First-principles data

CH2OH_ads → CHOH_ads + H_ads on silicon-terminated TiSi2(111) with the C54 structure; rev-vdW-DF2 (remark: not checked against measurements); energy of reaction with all species adsorbed separately 0.43 eV
dissociation of Ru(cyclo[C(CHCH3)CHCHCHCH])* into Ru* and cyclo[C(CHCH3)CHCHCHCH]* on the Al-terminated RuAl(100) surface; rev-vdW-DF2 (remark: this method puts whole depositions too far uphill); energy of reaction with all species adsorbed separately 0.58 eV
clean (0001) facet of Ru, reaction [C2H5O]* + Ru(EtCp)2 → EtCp* + [C2H5O]Ru(EtCp) (Ru(EtCp)2 = bis(ethylcyclopentadienyl)ruthenium) at a full inhibitor layer of ethanol (bound by EtOH → C2H5O* + ½ H2; 5.7 per nm²), less one molecule per cell,, 1.57 nm² cell; optB88-vdW//r2SCAN+rVV10 (remark: not checked against measurements; the separated products may be too high); energy of the separated products relative to the separated reactants 1.68 eV
COOH(a) → CO2(a) + H(a) on IrAl(110)-Al/Ir; RPBE//rev-vdW-DF2 (remark: not checked against measurements); energy of reaction with all species adsorbed separately 0.23 eV
a-HfO2 slab with 6.7 surface OH per nm², reaction O-H* + HfI4 → O-HfI3* + HI at a full inhibitor layer of aniline (bound by aniline + OH* → C6H6N* + H2O; 4.2 per nm²), 1.19 nm² cell; rev-vdW-DF2//r2SCAN+rVV10 (remark: not checked against measurements; one patch of a glass that a learned potential made; other bonds change too); adsorbed-product state energy with respect to the isolated reactants 1.17 eV; energy of the separated products relative to the separated reactants 0.34 eV
the reaction CH3CH2CH2CH2* → CH3CH2CH2CH* + H* on Si-terminated Mo3Si(110); rev-vdW-DF2 (remark: not checked against measurements); energy of reaction with all species adsorbed separately 0.75 eV
Si2N2O in the amorphous state, reaction Si-N + HBr → Si-Br + H-N of one molecule with one Si-N bond, at one 1.73 Å bond picked for a low transition state, with the attacked Si bonded to 1 O and 3 N, and the leaving N to 3 Si at angles of 93° and 156° to the bond; r2SCAN+rVV10 (remark: this method missed its lab check on reaction energies; a learned potential made the glass; the attacked bond doesn't fully break); reaction energy ΔE referenced to the isolated molecule and the bare glass, negative if favorable 0.29 eV
breakdown of CHCHCHCCO already adsorbed on copper (111) into CHCHCH* and CCO*; r2SCAN+rVV10//rev-vdW-DF2 (remark: not checked against measurements); energy of reaction with all species adsorbed separately 0.06 eV